Computed values

crystal, space group, system, theory, theoretical VBM–CBM gap [eV], experimental value
Ga4TeS3, C2/m, P1 order with 50% unlike pairs, HSE06+D3(BJ), 1.87, -
TiZr2HfO8, C222, -, DSH, 5.85, -
YLuC3N6, Cm, on the lattice of YScC3N6, DD-PBE0, 4.01, -
Zr2Hf2S5Te3, Pm, -3.6% uniaxial strain along [001], HSE06+D3(BJ), 0.00, -
Al2WOF5, I4mm, on the lattice of WTl2OF5, PBEsol, 0.00, -
γ′-Ni3Al, Pm-3m, -, PBEsol+DMFT, 0.00, "band gap 0 eV (Cu3Au type, a metal, no gap)"
C4H5N3O2, P1, +1.5% uniaxial strain along [100], HSE06+D3, 3.36, -
CuCo2Mo, I4/mmm, -, HSE12s, 0.00, -